DFT results

rMS-RPBEl gives AlGaSrS₄ (No. 125) a V/N of 24.9 A^3/atom.
DFT-PBEsol gives PdCu₂Co₉ (No. 71) a V/N of 11.0 A^3/atom.
DFT (LDA) gives AlSiS (R-3m) a V/N of 20.9 A^3/atom.
HSE06+D3(BJ) predicts that Cr₃S₂ (No. 139) has a V/N of 12.7 A^3/atom.